Simulation summary

We ran r²SCAN+rVV10 on ClIrS in #156 and found that its m*_DOS (electrons) is 2.3 m_e, its effective conduction band density of states (300 K) is 8.6e+19 cm^-3, its gap to the next-higher conduction band is 0.15 eV, its hole effective mass m_h* is 1.4 m_e, its hole DOS effective mass is 5.4 m_e and its effective density of states at the valence band edge at 300 K is 3.1e+20 cm^-3.

We ran r²SCAN+rVV10 on InTe (indium monotelluride) in #187 and found that its avg. Bader vol. (In) is 27.6 Å^3 and its avg. Bader vol. (Te) is 43.9 Å^3.

We ran DFT (r2SCAN) on RuAu3Zn6 in P21/m and found that its bare plasma frequency ω_pl is 4.35 eV, its square root of the mean-square Fermi velocity is 5.96 ×10⁵ m/s, its product of resistivity and mean free path is 16.8 ×10⁻¹⁶ Ω m², its lowest free-carrier plasma energy is 3.11 eV, its ω_p,max is 5.97 eV and its resistivity scaling figure of merit ρλ for the best axis is 9.61 ×10⁻¹⁶ Ω m².

When Nd2Mn3Cu9P7 in P-6 is calculated with DFT (r2SCAN), the bare plasma frequency ω_pl is 1.14 eV, the square root of the mean-square Fermi velocity is 2.85 ×10⁵ m/s, the product of resistivity and mean free path is 114 ×10⁻¹⁶ Ω m², the lowest free-carrier plasma energy is 0.92 eV, the ω_p,max is 1.48 eV and the resistivity scaling figure of merit ρλ for the best axis is 67.7 ×10⁻¹⁶ Ω m².

When Bi₂NaO₆Sc in #146 is calculated with DFT (r2SCAN), the ΔE_f is -1.89 eV/atom.

We ran r²SCAN+rVV10 on V₂O₅ (vanadia) in #62 and found that its effective electron mass in the b direction is 1.4 m_e, its electron effective mass along the c axis is 16 m_e and its effective mass of electrons along the crystallographic a axis is 27 m_e.

When AgLi₅Se₃ in #15 is calculated with DFT (r2SCAN), the valence-band separation E_v1 − E_v2 is 0.01 eV.

When MnCu8Zn6 in R-3 is calculated with DFT (r2SCAN), the Mn 3d PDOS per atom integrated over occupied states is 5.7, the Mn 3d-band center vs. E_F (occupied states) is -3.35 eV, the Cu 3d PDOS per atom integrated over occupied states is 9.8, the Cu 3d-band center vs. E_F (occupied states) is -3.10 eV, the Zn 3d PDOS per atom integrated over occupied states is 10 and the Zn 3d-band center vs. E_F (occupied states) is -7.73 eV.